Calculated properties

Calculations on cubic ordered Hf₀.₇₅Ti₀.₂₅C [Pm3̄m, no. 221] with r2SCAN meta-GGA yield a width of the photon-energy interval showing hyperbolic behaviour of 0.00 eV, a C* value in CIELAB colour space of 1, a lightness L* of 72, an a* (redness/greenness) of 0.00, a b* component in CIE L*a*b* color space of 1 and a lowest principal plasma energy of 3.51 eV.
With r2SCAN meta-GGA, we obtain for orthorhombic SnPd₅Mg₂ [Pbam, no. 55] a width of the photon-energy interval showing hyperbolic behaviour of 0.00 eV, a C* value in CIELAB colour space of 5, a lightness L* of 84, an a* (redness/greenness) of 1, a b* component in CIE L*a*b* color space of 5 and a lowest principal plasma energy of 3.68 eV.
With r2SCAN meta-GGA, we obtain for hexagonal Al₄ZnBa₃ [P6₃mc, no. 186] a width of the photon-energy interval showing hyperbolic behaviour of 0.00 eV, a C* value in CIELAB colour space of 1, a lightness L* of 78, an a* (redness/greenness) of -1, a b* component in CIE L*a*b* color space of 1 and a lowest principal plasma energy of 2.52 eV.
Calculations on orthorhombic NiNbP₂ [Pnma, no. 62] with r2SCAN meta-GGA yield a width of the photon-energy interval showing hyperbolic behaviour of 0.00 eV, a C* value in CIELAB colour space of 3, a lightness L* of 74.5, an a* (redness/greenness) of 0.00, a b* component in CIE L*a*b* color space of 3 and a lowest principal plasma energy of 2.45 eV.
Calculations on tetragonal TaZr₃N₂ [P4/nmm, no. 129] with r2SCAN meta-GGA yield a width of the photon-energy interval showing hyperbolic behaviour of 0.00 eV, a C* value in CIELAB colour space of 12, a lightness L* of 78, an a* (redness/greenness) of -3, a b* component in CIE L*a*b* color space of 12 and a lowest principal plasma energy of 2.63 eV.
Calculations on orthorhombic Zn₃Tm [Pnma, no. 62] with r2SCAN meta-GGA yield a width of the photon-energy interval showing hyperbolic behaviour of 0.00 eV, a C* value in CIELAB colour space of 2, a lightness L* of 79.3, an a* (redness/greenness) of 2, a b* component in CIE L*a*b* color space of 0.0 and a lowest principal plasma energy of 3.29 eV.
With r²SCAN+rVV10, we obtain for Cs6SiS4 [P63mc] a width of the photon-energy interval showing hyperbolic behaviour of 0.00 eV, a C* value in CIELAB colour space of 4, a lightness L* of 34, an a* (redness/greenness) of 4, a b* component in CIE L*a*b* color space of 1 and a lowest principal plasma energy of 0.79 eV.
With r²SCAN+rVV10, we obtain for monoclinic Pd₇Se₂ [P2₁/c, no. 14] a width of the photon-energy interval showing hyperbolic behaviour of 0.00 eV, a C* value in CIELAB colour space of 3, a lightness L* of 76, an a* (redness/greenness) of 1, a b* component in CIE L*a*b* color space of 3 and a lowest principal plasma energy of 2.27 eV.
With r2SCAN meta-GGA, we obtain for CuAl2-type iron digermanide a width of the photon-energy interval showing hyperbolic behaviour of 0.00 eV, a C* value in CIELAB colour space of 2, a lightness L* of 80, an a* (redness/greenness) of 1, a b* component in CIE L*a*b* color space of -2 and a lowest principal plasma energy of 2.24 eV.
With r²SCAN+rVV10, we obtain for Ti2GaN [P63/mmc] a width of the photon-energy interval showing hyperbolic behaviour of 0.00 eV, a C* value in CIELAB colour space of 4, a lightness L* of 79, an a* (redness/greenness) of -4, a b* component in CIE L*a*b* color space of 1 and a lowest principal plasma energy of 3.63 eV.
With r2SCAN meta-GGA, we obtain for Sr2Rh12Sn7 [P-6] a width of the photon-energy interval showing hyperbolic behaviour of 0.00 eV, a C* value in CIELAB colour space of 5, a lightness L* of 79, an a* (redness/greenness) of 1, a b* component in CIE L*a*b* color space of 4 and a lowest principal plasma energy of 1.46 eV.
With r2SCAN meta-GGA, we obtain for tetragonal Fe₅SiB₂ [I4/mcm, no. 140] a width of the photon-energy interval showing hyperbolic behaviour of 0.00 eV, a C* value in CIELAB colour space of 4, a lightness L* of 77, an a* (redness/greenness) of 0.00, a b* component in CIE L*a*b* color space of 4 and a lowest principal plasma energy of 3.89 eV.
With r2SCAN meta-GGA, we obtain for rhombohedral Ni₁₅Fe₂Y₂ [R3̄m, no. 166] a width of the photon-energy interval showing hyperbolic behaviour of 0.00 eV, a C* value in CIELAB colour space of 1, a lightness L* of 83, an a* (redness/greenness) of -1, a b* component in CIE L*a*b* color space of 0.0 and a lowest principal plasma energy of 3.26 eV.
Calculations on monoclinic ReCrO₄ [C2/m, no. 12] with r²SCAN+rVV10 yield a width of the photon-energy interval showing hyperbolic behaviour of 0.00 eV, a C* value in CIELAB colour space of 10, a lightness L* of 60, an a* (redness/greenness) of 4, a b* component in CIE L*a*b* color space of 9 and a flat-surface absorptance averaged over the solar spectrum of 68 %.
Calculations on alpha2-trititanium aluminide with r2SCAN meta-GGA yield a width of the photon-energy interval showing hyperbolic behaviour of 0.00 eV, a C* value in CIELAB colour space of 2, a lightness L* of 79.4, an a* (redness/greenness) of 1, a b* component in CIE L*a*b* color space of -1 and a lowest principal plasma energy of 1.65 eV.
With r2SCAN meta-GGA, we obtain for β-Ta2H [C222] a width of the photon-energy interval showing hyperbolic behaviour of 0.00 eV, a C* value in CIELAB colour space of 1, a lightness L* of 75.7, an a* (redness/greenness) of -1, a b* component in CIE L*a*b* color space of 1 and a lowest principal plasma energy of 5.79 eV.
With r2SCAN meta-GGA, we obtain for trigonal Sn₄Zr₈CN₃ [P3̄m1, no. 164] a width of the photon-energy interval showing hyperbolic behaviour of 0.00 eV, a C* value in CIELAB colour space of 3, a lightness L* of 76.9, an a* (redness/greenness) of -2, a b* component in CIE L*a*b* color space of -3 and a lowest principal plasma energy of 2.28 eV.
With r2SCAN meta-GGA, we obtain for hexagonal InPt₂Y [P6₃/mmc, no. 194] a width of the photon-energy interval showing hyperbolic behaviour of 0.00 eV, a C* value in CIELAB colour space of 6, a lightness L* of 76, an a* (redness/greenness) of 1, a b* component in CIE L*a*b* color space of 6 and a lowest principal plasma energy of 4.15 eV.
Calculations on Zr2GeAs3 [P-4m2] with r2SCAN meta-GGA yield a width of the photon-energy interval showing hyperbolic behaviour of 0.00 eV, a C* value in CIELAB colour space of 4, a lightness L* of 75, an a* (redness/greenness) of -2, a b* component in CIE L*a*b* color space of -3 and a lowest principal plasma energy of 1.79 eV.
Calculations on trigonal ZnNi₂Si₂ [P3̄m1, no. 164] with r2SCAN meta-GGA yield a width of the photon-energy interval showing hyperbolic behaviour of 0.00 eV, a C* value in CIELAB colour space of 3, a lightness L* of 75, an a* (redness/greenness) of -2, a b* component in CIE L*a*b* color space of -2 and a lowest principal plasma energy of 5.16 eV.
Calculations on rhombohedral Ga₃Co₄Ge [R3, no. 146] with r2SCAN meta-GGA yield a width of the photon-energy interval showing hyperbolic behaviour of 0.00 eV, a C* value in CIELAB colour space of 10, a lightness L* of 77.2, an a* (redness/greenness) of 1, a b* component in CIE L*a*b* color space of 10 and a lowest principal plasma energy of 2.32 eV.
Calculations on trigonal SnFe₅ [P3̄m1, no. 164] with r²SCAN+rVV10 yield a width of the photon-energy interval showing hyperbolic behaviour of 0.00 eV, a C* value in CIELAB colour space of 4, a lightness L* of 77, an a* (redness/greenness) of 3, a b* component in CIE L*a*b* color space of 3 and a lowest principal plasma energy of 5.00 eV.
With r2SCAN meta-GGA, we obtain for Zr6Cu7Zn16 [Fm-3m] a width of the photon-energy interval showing hyperbolic behaviour of 0.00 eV, a C* value in CIELAB colour space of 7, a lightness L* of 80.3, an a* (redness/greenness) of -3, a b* component in CIE L*a*b* color space of 7 and a lowest principal plasma energy of 2.46 eV.
Calculations on LaPdCd [P-62m] with r2SCAN meta-GGA yield a width of the photon-energy interval showing hyperbolic behaviour of 0.00 eV, a C* value in CIELAB colour space of 14, a lightness L* of 78, an a* (redness/greenness) of 3, a b* component in CIE L*a*b* color space of 14 and a lowest principal plasma energy of 2.94 eV.